Simulation summary

wurtzite AlN (P6_3mc), hafnium-hafnium pair (Hf_Al–Hf_Al), charge +1, spin 1/2, about Cs symmetry, nucleus: Al with 4 N at 1.88 to 1.89 Å, 3.19 Å from the atom with the most spin, mean of 2 alike / HSE06 (remark: the isotropic part lacks core polarization) / principal ²⁷Al hyperfine value (smallest in size): 13.0 MHz / principal ²⁷Al hyperfine value (middle in size): 13.2 MHz / principal ²⁷Al hyperfine value (largest in size): 15.6 MHz
amorphous In-Zn mixed oxide with a molar In-to-Zn ratio of 2:1, O atom (bonded to 4 In; 3.95 Å from the defect) at interstitial H (charge +1; as a hydroxyl; nearest metals Zn at 2.4 Å, In at 2.8 Å, In at 2.8 Å, In at 2.9 Å and In at 3.2 Å) / r²SCAN (remark: such values missed their lab check; a learned potential made the glass) / quadrupole coupling C_Q of ¹⁷O: -2.84 MHz / field-gradient asymmetry η: 0.62
the aqueous cleavage of the Si-N bond of SiF3-N(SiH3)2 (a cluster model of silicon nitride) by HF2⁻, 1 further explicit water, etchant at 1 mol/L, associative path / LC-ωPBE-D3(BJ)/SMD//B3LYP-D4 (remark: this method missed its lab check; no saddle was found, so a constrained structure stands in for it; in ωB97M-V/SMD it lies below a neighboring minimum, so is no barrier from that side; with so few waters the separated reactants lie too high, so the etchant seems too reactive) / Gibbs energy of the first transition state relative to the separated reactants (Si-F forms, 25 °C): 35.1 kJ/mol
O vacancy with added H near the interface of SiO2 on the polar faces of GaN, a-SiO2/GaN(0001) Ga-face, interface 1, 2.5 Å into the a-SiO2 / r²SCAN (remark: one site in one model; the passivant doesn't stay bonded at the defect; the same calculation in HSE06 missed its lab check) / transition level above valence band of GaN (+1/-1): 2.00 eV
N on Te's site beside a vacancy of Te in the same plane in free-standing monolayer 2H-MoTe2 / dielectric-dependent range-separated hybrid r2SCAN (remark: a charge is only barely stable; such values missed their lab check) / transition level above valence band (+1/0): 0.11 eV / transition level below conduction band (+1/0): 1.79 eV / transition level relative to the vacuum level (+1/0): -5.29 eV
the reaction (CH3)2NNH2* → CH3N(CH2)NH2* + H* on Ru(0001) precovered with 2.0 CH2CHCHCH2 per nm², 1.02 nm² cell / RPBE//rev-vdW-DF2 / energy of the transition state less that on the clean surface, both relative to the gas: 0.77 eV
monoclinic HfO2 (P2_1/c), yttrium-lithium pair (Y_Hf–Li_i), charge state 0 / r²SCAN (remark: such values missed their lab check) / initial-state O 1s binding-energy shift from the perfect crystal (one atom 3.3 Å from the defect's centre): -0.41 eV / initial-state O 1s binding-energy shift from the perfect crystal (one atom 3.4 Å from the defect's centre): 0.13 eV / initial-state O 1s binding-energy shift from the perfect crystal (one atom 3.5 Å from the defect's centre): -0.25 eV / initial-state O 1s binding-energy shift from the perfect crystal (mean over 2 atoms 3.7 Å from the defect's centre): 0.17 eV / initial-state O 1s binding-energy shift from the perfect crystal (one atom 4.2 Å from the defect's centre): -0.34 eV / initial-state O 1s binding-energy shift from the perfect crystal (one atom 6.4 Å from the defect's centre): 0.16 eV
TaN(001)–amorphous Al2O3–TaN(001) junction with O added at an areal density of 4.8 nm⁻², Ta atom (bonded to 1 O at 2.08 Å, 5 N at 2.13 to 2.36 Å and 1 F at 2.18 Å; bonded to the added F; in the electrode's outer plane) at interstitial F (2.0 Å into the amorphous Al2O3 from the electrode's outer plane) in a stack / r²SCAN (remark: one small model of the interface; the stack has a lower, rebuilt form) / Bader charge of Ta (ground state): 2.24 e
amorphous Ga2O3, O atom (bonded to 3 Ga; 2.41 Å from the defect) at interstitial H (charge -1; as H on metal; nearest metals Ga at 1.6 Å, Ga at 2.0 Å, Ga at 2.7 Å, Ga at 2.9 Å and Ga at 2.9 Å) / r²SCAN (remark: such values missed their lab check; a learned potential made the glass; usually not the lowest form at this charge) / quadrupole coupling C_Q of ¹⁷O: 5.56 MHz / field-gradient asymmetry η: 0.26
amorphous In-Ga-Zn oxide (In:Ga:Zn = 2:3:1), Ga atom (bonded to 5 O; 3.88 Å from the defect) at interstitial H (charge -1; as H on metal; nearest metals Ga at 1.7 Å, Zn at 1.7 Å, Ga at 2.5 Å, In at 3.5 Å and In at 3.6 Å) / r²SCAN (remark: such values missed their lab check; a learned potential made the glass; usually not the lowest form at this charge; includes a lasting rearrangement of the glass) / quadrupole coupling C_Q of ⁷¹Ga: 23.9 MHz / field-gradient asymmetry η: 0.53
adsorbate-free W (110) facet, Si atom (bonded to 4 W of the surface) of reacted SiI4 (split into Si (on W) and 4 × I (on W)), surface coverage 0.88 nm⁻² / r2SCAN+rVV10 (remark: other products may be lower) / shortest bond length Si-W (to the surface): 2.42 Å / longest bond length Si-W (to the surface): 2.83 Å / height above the adsorbate-free surface's top heavy atom: 1.8 Å
Ni(111) (clean surface), ordered monolayer of the thiol C12H10S (R-SH → RS* + ½ H2, R = biphenyl-4-yl), 3.21 molecules per square nanometre, with 1 in the computational cell / BEEF-vdW on rev-vdW-DF2 geometries (remark: not checked against measurements) / reaction energy per molecule (from the uncoated surface and the gas, negative if favourable): -1.71 eV / work function of the uncoated surface: 5.27 eV
a shorted capacitor of tetragonal (P4mm) PbTiO3 (001) on SrO-ended SrRuO3(001) and under Al(001), 17 cation planes thick, ending in TiO2, cubic perovskite SrRuO3 and fcc Al strained to fit the film, abrupt single-domain model, polarized away from the top interface, reached by spontaneous reversal from the opposite polarity / LDA on r2SCAN+rVV10 geometries (remark: not checked against measurements; an electrode reconstructed; carriers spilled into the film in r2SCAN+rVV10, so barriers and fields reflect a pinned band edge, not the interface) / out-of-plane electric field in the film (negative if it opposes the polarization): 0.0 MV/cm
the aqueous cleavage of the Ga-P bond of Ga(OH)2(H2O)-PH2 (a cluster model of GaP) by water, 2 further explicit waters, in pure water, hydrolysis / LC-ωPBE-D3(BJ)/SMD//B3LYP-D4 (remark: this method missed its lab check; includes the metal's uptake of water; the metal may hold too few waters) / Gibbs energy of the intermediate relative to the separated reactants (with the bond whole and no new group other than water on the metal, 25 °C): 11.1 kJ/mol
single Mo impurity atom in a bond-switched amorphous SiO2 network at ordinary density, +1 charge state, average over supercells / r2SCAN+rVV10 on r2SCAN geometries (remark: not checked against measurements; the glass is a bond-switching model) / barrier to migrate 10 Å from its lowest site: 0.74 eV
aqueous conversion of [Cd(C3H4N2)2(H2O)4]²⁺ (octahedral, singlet, ligand bound by 2 ring N, protonated at ring N ×2) to [Cd(C3H4N2)2(H2O)5]²⁺ (pentagonal bipyramidal, singlet, ligand bound by 2 ring N, protonated at ring N ×2), balanced by liquid water; ligand, in any protonation state: imidazole / ωB97M-V/SMD//B3LYP-D4 with 12 explicit outer waters and a learned potential's vibrations (remark: not checked against measurements; unsure by about 10 kJ/mol) / standard Gibbs energy change at 25 °C: 14.0 kJ/mol